Compound; Space group; Functional; Remark; E_f [eV per atom]
SrPbAlNbO6; F-43m; WC; doubtful: it includes the strain energy of another functional's geometry; -2.66
defect chalcopyrite Ga2ZnSe4; -; PET-OMAD-S (machine-learned potential); -; -0.62
GaW2C; P63/mmc, no. 194; RPA@r2SCAN; -; 0.05
GaIn2PSb2; P-4m2, no. 115; DFT (r2SCAN); -; -0.25
InHg2KSe4; I222, no. 23; r2SCAN+D3(BJ)-ATM; -; -0.68
ZrTaFeAl3; R3m; DFT (r2SCAN); -; -0.42
Pd7Ag; Fm-3m; MACE-MPA-0 (machine-learned potential); -; -0.02
Pt6SnZr; Fm-3m, no. 225; TPSS; doubtful: it includes the strain energy of another functional's geometry; -0.71
TaVGe4; C2/m, no. 12; DFT (r2SCAN); -; -0.10
ZnGa2SiN4; Pmm2; DFT (r2SCAN); -; -0.71
Ag2LaSrSb2; P-3m1, no. 164; PET-MAD-S 1.6 (machine-learned potential); -; -0.85
GaCu2AgO4; I-42m, no. 121; LAK; doubtful: it includes the strain energy of another functional's geometry; -1.14
Al2CaB2O7; R32, no. 155; N12; -; -2.90
Ag3HfS4; P-43m, no. 215; mBEEF; -; -0.63
La2MgCa; Fm-3m, no. 225; r2SCAN+SOC; -; 0.00
AlScBeSe4; I-4, no. 82; DFT-PBEsol; -; -0.98
AlB2-type YB2; -; r2SCAN+D3(BJ)-ATM; -; -0.66
ordered In3Se0.5S1.5; Pm, no. 6; DFT-PBEsol; -; -0.39
Ag2NiGd3; P4/mmm, no. 123; MACE-MPA-0 (machine-learned potential); -; -0.31
CaAg2P; Cm; DFT (LDA); -; -0.35
Ga3InPSb3; Pmm2, no. 25; PET-OMat-S (machine-learned potential); -; -0.13
Ga3AlSb3P; R3m, no. 160; DFT (r2SCAN); -; -0.27
LaAlS2; P21/m; TPSS; -; -1.53
NbTaMg4N6; Cm, no. 8; DFT (LDA); doubtful: it includes the strain energy of another functional's geometry; -1.31
Cs6H4IBr; C2/m, no. 12; r2SCAN+rVV10; -; -0.87
GeSi5C6; P-4m2, no. 115; DFT-PBEsol; -; -0.16
SnHgPbZnS4; Pmm2, no. 25; AM05; doubtful: it includes the strain energy of another functional's geometry; -0.27
In2B3Sb5; R3m, no. 160; DFT-PBEsol; -; 0.39
Cd4MgSe2Te3; R3m, no. 160; r2SCAN+rVV10; doubtful: it includes the strain energy of another functional's geometry; -0.68
beta-Y2Si2O7; C2/m; DFT (LDA); -; -3.63
NbLuS4; P2/c, no. 13; r2SCAN+SOC; -; -1.50
Sr2TeCl2; P-3m1; DFT-PBEsol; -; -2.22